Calculated properties

At the DFT-PBEsol level, NiPtPb3 [Pnma] shows a B0 of 89 GPa.
According to DFT-r2SCAN, Pd₆GaO₈ [Fm3̄m] has a B0 of 164 GPa.
According to DFT-PBEsol, Cu₁₂AsSe₃S₂ [P1̄] has a B0 of 64 GPa.
According to r2SCAN+rVV10, InGa₂Te₃ [C2/m] has a B0 of 22 GPa.